Calculated properties

| compound | system | functional | remark | desorption energy E_des of the volatile product [eV] |
|---|---|---|---|---|
| α-cristobalite SiO2(101) with 4.9 single silanols per nm² | etch step (*O)SiF3 + ClF3(g) → *OClF2 + SiF4(g) (ClF3 breaking the last Si-O back bond; once the site has reacted with 2 HF), 1.63 nm² cell | rev-vdW-DF2//r2SCAN+rVV10 | not checked against measurements; a better way to the gas may need less | 0.22 |